Simulation summary

[DFT (LDA)] AsCsNaPZn2 in #99, 1/1 superlattice (remark: doubtful: it includes the strain energy of another functional's geometry): formation energy = -0.4 eV per atom
[TM] CuInPt2 in #139 (remark: doubtful: it includes the strain energy of another functional's geometry): formation energy = -0.4 eV per atom
[hybrid DFT (HSE06)] HfInN2 in P4/nmm, 2 + 2 superlattice (remark: doubtful: it includes the strain energy of another functional's geometry): formation energy = -0.7 eV per atom
[DFT (PBEsol)] tetragonal rutile vanadium dioxide: formation energy = -2.4 eV per atom [expt.: formation enthalpy -713 kJ/mol (tetragonal)]